DFT results

Q: What does DFT-r2SCAN give for Zr4CuAl (space group P4/mcc, no. 124)?
A: The modulus of hydrostatic compression is 99.8 GPa.

Q: What does r²SCAN+rVV10 give for C10H12N2O3S (space group P-1, no. 2)?
A: The N 2p orbital occupancy per atom is 2.7, the band center ε_2p − E_VBM of occupied N states is -6.94 eV, the S 3p orbital occupancy per atom is 4.4 and the band center ε_3p − E_VBM of occupied S states is -1.15 eV.

Q: What does DFT-r2SCAN give for K3PH6 (space group Cmc21, no. 36)?
A: The E_above_hull is 38 meV per atom, the cohesive energy per atom is 2.21 eV atom⁻¹ and the crystal density is 1.37 g/cm³.

Task: estimate the r²SCAN+rVV10 result for SrLa2Te3 (space group Immm).
Answer: centre of gravity of the occupied Te 5p states with respect to the Fermi energy -3.90 eV